Simulation summary

Q: What does binary-encounter-Bethe (BEB) theory on G0W0 levels//ωB97X-D3(BJ) give for gaseous Rh(CO)2 (name: dicarbonylrhodium) (remark: not checked against measurements)?
A: The electron-impact TICS at 10 eV is 0.558 Å², the electron-impact TICS at 12 eV is 1.52 Å², the electron-impact TICS at 15 eV is 2.79 Å², the electron-impact TICS at 20 eV is 5.24 Å², the electron-impact TICS at 30 eV is 8.93 Å² and the electron-impact TICS at 50 eV is 12.1 Å².

Q: What does binary-encounter-Bethe (BEB) theory on G0W0 levels//ωB97X-D3(BJ) give for gaseous SiBr3 (name: tribromosilyl radical) (remark: not checked against measurements)?
A: The electron-impact TICS at 10 eV is 0.125 Å², the electron-impact TICS at 12 eV is 0.786 Å², the electron-impact TICS at 15 eV is 3.48 Å², the electron-impact TICS at 20 eV is 7.66 Å², the electron-impact TICS at 30 eV is 12.6 Å² and the electron-impact TICS at 50 eV is 15.7 Å².

Q: What does binary-encounter-Bethe (BEB) theory on G0W0 levels//ωB97X-D3(BJ) give for gaseous SbH2(OtBu) (name: (tert-butoxo)dihydridoantimony) (remark: not checked against measurements)?
A: The electron-impact TICS at 10 eV is 0.0691 Å², the electron-impact TICS at 12 eV is 0.769 Å², the electron-impact TICS at 15 eV is 2.83 Å², the electron-impact TICS at 20 eV is 7.18 Å², the electron-impact TICS at 30 eV is 13.3 Å² and the electron-impact TICS at 50 eV is 18.0 Å².

Task: estimate the binary-encounter-Bethe (BEB) theory on G0W0 levels//ωB97X-D3(BJ) result for gaseous SnCpCl3 (name: trichloro(cyclopentadienyl)tin) (remark: not checked against measurements).
Answer: electron-impact TICS at 10 eV 0.140 Å², electron-impact TICS at 12 eV 0.764 Å², electron-impact TICS at 15 eV 3.87 Å², electron-impact TICS at 20 eV 9.82 Å², electron-impact TICS at 30 eV 18.0 Å² and electron-impact TICS at 50 eV 24.3 Å²

Q: What does binary-encounter-Bethe (BEB) theory on G0W0 levels//ωB97X-D3(BJ) give for gaseous VCl3(OEt) (name: trichloro(ethoxo)vanadium) (remark: not checked against measurements)?
A: The electron-impact TICS at 10 eV is 0.0191 Å², the electron-impact TICS at 12 eV is 0.235 Å², the electron-impact TICS at 15 eV is 2.51 Å², the electron-impact TICS at 20 eV is 7.27 Å², the electron-impact TICS at 30 eV is 13.9 Å² and the electron-impact TICS at 50 eV is 19.5 Å².

Q: What does binary-encounter-Bethe (BEB) theory on Hartree-Fock orbitals with an ωB97M-V threshold give for gaseous MoClBr4 (name: tetrabromochloromolybdenum) (remark: not checked against measurements; its ionization threshold is unsure)?
A: The electron-impact TICS at 10 eV is 0.0549 Å².

Task: estimate the binary-encounter-Bethe (BEB) theory on G0W0 levels//ωB97X-D3(BJ) result for gaseous BMe2(NEtMe) (name: (ethylmethylamino)dimethylborane) (remark: not checked against measurements).
Answer: electron-impact TICS at 10 eV 0.112 Å², electron-impact TICS at 12 eV 0.527 Å², electron-impact TICS at 15 eV 2.31 Å², electron-impact TICS at 20 eV 6.87 Å², electron-impact TICS at 30 eV 13.5 Å² and electron-impact TICS at 50 eV 18.8 Å²

Task: estimate the binary-encounter-Bethe (BEB) theory on Hartree-Fock orbitals with an ωB97M-V threshold result for gaseous MoCl4(OiPr) (name: tetrachloro(isopropoxo)molybdenum) (remark: not checked against measurements; its ionization threshold is unsure).
Answer: electron-impact TICS at 10 eV 0.0786 Å²

Task: estimate the binary-encounter-Bethe (BEB) theory on G0W0 levels//ωB97X-D3(BJ) result for gaseous SbH2(SiMe3) (name: dihydrido(trimethylsilyl)antimony) (remark: not checked against measurements).
Answer: electron-impact TICS at 10 eV 0.402 Å², electron-impact TICS at 12 eV 1.50 Å², electron-impact TICS at 15 eV 4.02 Å², electron-impact TICS at 20 eV 8.89 Å², electron-impact TICS at 30 eV 15.1 Å² and electron-impact TICS at 50 eV 19.0 Å²

Task: estimate the binary-encounter-Bethe (BEB) theory on G0W0 levels//ωB97X-D3(BJ) result for gaseous SiH(OSiH3) (name: hydrido(siloxo)silicon) (remark: not checked against measurements).
Answer: electron-impact TICS at 10 eV 0.193 Å², electron-impact TICS at 12 eV 0.652 Å², electron-impact TICS at 15 eV 1.83 Å², electron-impact TICS at 20 eV 4.17 Å², electron-impact TICS at 30 eV 7.27 Å² and electron-impact TICS at 50 eV 9.40 Å²

Q: What does binary-encounter-Bethe (BEB) theory on G0W0 levels//ωB97X-D3(BJ) give for gaseous SiCl3(hmds) (name: (bis(trimethylsilyl)amino)trichlorosilane) (remark: not checked against measurements)?
A: The electron-impact TICS at 10 eV is 0.0309 Å², the electron-impact TICS at 12 eV is 0.736 Å², the electron-impact TICS at 15 eV is 4.96 Å², the electron-impact TICS at 20 eV is 14.9 Å², the electron-impact TICS at 30 eV is 28.5 Å² and the electron-impact TICS at 50 eV is 38.9 Å².

Task: estimate the binary-encounter-Bethe (BEB) theory on G0W0 levels//ωB97X-D3(BJ) result for gaseous RuF(NH2) (name: amidofluororuthenium) (remark: not checked against measurements).
Answer: electron-impact TICS at 10 eV 0.137 Å², electron-impact TICS at 12 eV 0.636 Å², electron-impact TICS at 15 eV 1.79 Å², electron-impact TICS at 20 eV 3.89 Å², electron-impact TICS at 30 eV 6.74 Å² and electron-impact TICS at 50 eV 9.18 Å²

Q: What does binary-encounter-Bethe (BEB) theory on G0W0 levels//ωB97X-D3(BJ) give for gaseous Si(NMe2)(OEt) (name: (dimethylamido)(ethoxo)silicon) (remark: not checked against measurements)?
A: The electron-impact TICS at 10 eV is 0.403 Å², the electron-impact TICS at 12 eV is 1.21 Å², the electron-impact TICS at 15 eV is 3.06 Å², the electron-impact TICS at 20 eV is 7.31 Å², the electron-impact TICS at 30 eV is 13.5 Å² and the electron-impact TICS at 50 eV is 18.5 Å².

Q: What does binary-encounter-Bethe (BEB) theory on G0W0 levels//ωB97X-D3(BJ) give for gaseous GaMe3(thf) (name: trimethyl(tetrahydrofuran)gallium) (remark: not checked against measurements)?
A: The electron-impact TICS at 10 eV is 0.298 Å², the electron-impact TICS at 12 eV is 1.00 Å², the electron-impact TICS at 15 eV is 3.60 Å², the electron-impact TICS at 20 eV is 9.24 Å², the electron-impact TICS at 30 eV is 17.6 Å² and the electron-impact TICS at 50 eV is 24.4 Å².

Q: What does binary-encounter-Bethe (BEB) theory on G0W0 levels//ωB97X-D3(BJ) give for gaseous Mo(NtBu)2Cl (name: bis(tert-butylimido)chloromolybdenum) (remark: not checked against measurements)?
A: The electron-impact TICS at 10 eV is 0.370 Å², the electron-impact TICS at 12 eV is 1.62 Å², the electron-impact TICS at 15 eV is 5.54 Å², the electron-impact TICS at 20 eV is 13.9 Å², the electron-impact TICS at 30 eV is 25.5 Å² and the electron-impact TICS at 50 eV is 34.7 Å².

Q: What does binary-encounter-Bethe (BEB) theory on G0W0 levels//ωB97X-D3(BJ) give for gaseous AlMe3(PMe3) (name: trimethyl(trimethylphosphine)aluminium) (remark: not checked against measurements)?
A: The electron-impact TICS at 10 eV is 0.428 Å², the electron-impact TICS at 12 eV is 1.53 Å², the electron-impact TICS at 15 eV is 4.62 Å², the electron-impact TICS at 20 eV is 11.1 Å², the electron-impact TICS at 30 eV is 20.0 Å² and the electron-impact TICS at 50 eV is 26.4 Å².